GaN in No. 186, gallium recoil atom, WZ, 4 bonds to N, 192-atom cell, 0 K, knock-on ≈3° off [0001], 3° from head-on with a bonded atom, impact parameter b = 0.1 Å to N 1.9 Å ahead, E_PKA = 42.8 eV, single run / r²SCAN molecular dynamics / distance of the primary knock-on atom (PKA) from its initial position at 58.2 fs: 2.10 Å / distance of the primary knock-on atom (PKA) from its initial position at 86.02 fs: 1.89 Å / distance of the primary knock-on atom (PKA) from its initial position at 129.56 fs: 1.43 Å / distance of the primary knock-on atom (PKA) from its initial position at 195.35 fs: 0.05 Å / distance of the primary knock-on atom (PKA) from its initial position at 290.55 fs: 1.07 Å / distance of the primary knock-on atom (PKA) from its initial position at 434.49 fs: 0.36 Å